Ba$_2$Pd$_2$Cu [No. 15] | DFT-r2SCAN | interband ε$_2$ at 0.5 eV 38 | interband ε$_2$ at 0.75 eV 30 | interband ε$_2$ at 1 eV 26 | interband ε$_2$ at 1.25 eV 19 | interband ε$_2$ at 1.5 eV 15 | interband ε$_2$ at 2 eV 13
CsInP$_2$S$_7$ [No. 5] | r²SCAN+rVV10 | E_above_hull 0.0 meV/atom | atomization energy per atom 3.59 eV atom⁻¹ | ρ 3.10 g cm⁻³
Rb$_2$Pb$_2$S$_3$ [No. 15] | r²SCAN+rVV10 | electron DOS effective mass 0.80 mₑ | effective density of states at the conduction band edge at room temperature 1.8e+19 cm^-3 | energy difference between the first and second conduction bands 0.32 eV | effective mass of holes 1.4 mₑ | DOS effective mass m*$_{DOS}$ (holes) 1.3 mₑ | effective density of states at the valence band edge at room temperature 3.7e+19 cm^-3
Sc3Al3C [Fd-3m] | DFT-r2SCAN | average partial charge on scandium by Bader partitioning 1.52 e | average partial charge on aluminum by Bader partitioning -0.72 e | average partial charge on carbon by Bader partitioning -2.37 e